Computed values

- gaseous Mo(iPr-amd)(C5Me5)(C3H9NSi) (C3H9NSi has SMILES C[Si](C)(C)[N-2]), from the solid, SG P21/c, 8 formula units in the primitive cell: r2SCAN on an unrelaxed geometry taken from a crystal energy of S = 1 above S = 0 142 kJ/mol